First-principles data

Q: What does transition-state theory on rev-vdW-DF2//r²SCAN+rVV10 (no better than guessing on published processes) give for the initial uptake of tetrakis(dimethylamido)titanium with no inhibitor on bare Ru(0001) surface relative to amorphous SiO₂ with 4.1 OH nm⁻² (precursor at 10 Pa) (remark: this method missed its lab check on sticking probabilities; first steps on ideal surfaces, not a film's selectivity; one patch of a glass that a learned potential made; the slab has a lower form; this approach missed its lab check on selectivity; uptake on Ru(0001) may be too high; uptake on SiO2 may be too high)?
A: The log10(R_Ru(0001)/R_SiO₂) for uptake at 150 °C is 0.0, the log10(R_Ru(0001)/R_SiO₂) for uptake at 250 °C is 0.4 and the log10(R_Ru(0001)/R_SiO₂) for uptake at 350 °C is 1.8.